{"compound": "Zr2N2Te", "space_group": "Immm", "system": "(001) biaxial strain, ε = +2%", "method": "SOGGA11", "median optical excitation energy [eV]": 3.901, "strain energy Es [meV/atom]": 9.845, "average in-plane stress (tensile positive) [GPa]": 4.177}
{"compound": "Cu2CdSiTe4", "space_group": "Ama2", "method": "B3PW91", "median optical excitation energy [eV]": 4.872}
{"compound": "barium metasilicate (BaSiO3)", "space_group": "P2_12_12_1", "system": "(001) biaxial strain, ε = +1.2%", "method": "r²SCAN", "median optical excitation energy [eV]": 11.88, "strain energy Es [meV/atom]": 1.640, "average in-plane stress (tensile positive) [GPa]": 1.594}
{"compound": "Ga4TiO8", "space_group": "C2/m", "system": "+1.5% shear strain between [001] and [010]", "method": "r²SCAN", "median optical excitation energy [eV]": 8.465, "strain energy Es [meV/atom]": 0.670, "τ [GPa]": 1.270}
{"compound": "Ba3Lu2Se6", "space_group": "I4/mmm", "method": "GGA-PBEsol", "median optical excitation energy [eV]": 4.871}
{"compound": "Mg2Sn2STe3", "space_group": "P4mm", "method": "r²SCAN", "median optical excitation energy [eV]": 1.876}
{"compound": "MgPb3S3Se", "space_group": "R3m", "system": "(0001) biaxial strain, ε = +1.5%", "method": "r²SCAN", "median optical excitation energy [eV]": 3.600, "strain energy Es [meV/atom]": 3.026, "average in-plane stress (tensile positive) [GPa]": 1.313}
{"compound": "GeSiO3", "space_group": "Pm-3m", "method": "rev-vdW-DF2+U", "median optical excitation energy [eV]": 5.920}
{"compound": "Cd2Hg2Se3S", "space_group": "Pm", "method": "Hartree-Fock", "median optical excitation energy [eV]": 12.01}
{"compound": "monoclinic Y2O3", "space_group": "C2/m", "system": "at 5 GPa", "method": "GGA-PBEsol", "median optical excitation energy [eV]": 8.884}
{"compound": "PbGe2SSe2", "space_group": "Imm2", "system": "at 2 GPa", "method": "LAK", "median optical excitation energy [eV]": 3.220}
{"compound": "TlI-type tin monosulfide", "system": "+1.6% strain applied along the [010] axis", "method": "SCAN", "median optical excitation energy [eV]": 2.831}
{"compound": "SrCuSF", "space_group": "P4/nmm", "system": "-2.4% strain applied along the [001] axis", "method": "r²SCAN", "median optical excitation energy [eV]": 6.819, "strain energy Es [meV/atom]": 2.310, "uniaxial stress σ (positive in tension) [GPa]": -1.669}
{"compound": "Sn3Cl2Br4", "space_group": "P-3m1", "method": "LDA", "median optical excitation energy [eV]": 4.790}
{"compound": "ytterbium(II) iodide (YbI2)", "space_group": "Pnnm", "method": "MS2", "remark": "4f levels left out", "median optical excitation energy [eV]": 7.191}
{"compound": "carbon dioxide (CO2)", "space_group": "P4_2/mnm", "system": "at 2 GPa", "method": "DSH", "remark": "doubtful: the result may have an error that comes from the set-up or the analysis", "median optical excitation energy [eV]": 15.26}
{"compound": "AgInOS", "space_group": "P2_1/c", "method": "GAM", "remark": "doubtful: this method may have relaxed the cell to another structure than the given one", "median optical excitation energy [eV]": 5.151}
{"compound": "Sr2Ca2AsBiO", "space_group": "I4mm", "system": "(110) biaxial strain, ε = -3%", "method": "r²SCAN", "median optical excitation energy [eV]": 4.232, "strain energy Es [meV/atom]": 19.35, "average in-plane stress (tensile positive) [GPa]": -3.995}
{"compound": "ScCuO3", "space_group": "Pbcm", "method": "GGA-PBEsol", "median optical excitation energy [eV]": 2.594}
{"compound": "BaAgAlF6", "space_group": "P312", "system": "at 1.5 GPa", "method": "GGA-PBEsol", "median optical excitation energy [eV]": 13.03}
{"compound": "rhombohedral double perovskite Ba2BiTaO6", "system": "at 6 GPa", "method": "r²SCAN", "median optical excitation energy [eV]": 7.420}
{"compound": "SrBi2O6", "space_group": "P-31m", "system": "+2% strain applied along the [11-20] axis", "method": "GGA-PBEsol", "median optical excitation energy [eV]": 6.678, "strain energy Es [meV/atom]": 2.119, "uniaxial stress σ (positive in tension) [GPa]": 2.251}
{"compound": "chalcopyrite magnesium silicon arsenide", "space_group": "I-42d", "method": "TASK", "median optical excitation energy [eV]": 5.468}
{"compound": "LaLu2TaO7", "space_group": "Cmcm", "system": "(001) biaxial strain, ε = -0.75%", "method": "GGA-PBEsol", "median optical excitation energy [eV]": 8.444, "strain energy Es [meV/atom]": 1.705, "average in-plane stress (tensile positive) [GPa]": -2.426}
{"compound": "germanium (Ge)", "space_group": "P4_32_12", "method": "r²SCAN", "median optical excitation energy [eV]": 2.536}
{"compound": "Hf2Zr2S7Se", "space_group": "P3m1", "method": "r2SCAN+D3(BJ)", "median optical excitation energy [eV]": 4.468}
{"compound": "chalcopyrite cadmium germanium phosphide", "space_group": "I-42d", "method": "r²SCAN", "median optical excitation energy [eV]": 4.071}
{"compound": "LaScAl2O6", "space_group": "P-3m1", "system": "+0.5% strain applied along the [11-20] axis", "method": "r²SCAN", "median optical excitation energy [eV]": 9.642, "strain energy Es [meV/atom]": 0.099, "uniaxial stress σ (positive in tension) [GPa]": 0.607}
{"compound": "SrTiO3", "space_group": "Imma", "method": "GGA-PBEsol", "remark": "doubtful: two programs disagree under PBEsol", "median optical excitation energy [eV]": 5.431}
{"compound": "AuS2Cl", "space_group": "C222_1", "method": "LDA", "median optical excitation energy [eV]": 2.242}
{"compound": "trirutile zinc tantalate", "system": "(100) biaxial strain, ε = +0.5%", "method": "r²SCAN", "median optical excitation energy [eV]": 7.172, "strain energy Es [meV/atom]": 0.489, "average in-plane stress (tensile positive) [GPa]": 1.444}
{"compound": "BaSb2Nb2O9", "space_group": "I4/mmm", "method": "rev-vdW-DF2", "median optical excitation energy [eV]": 5.357}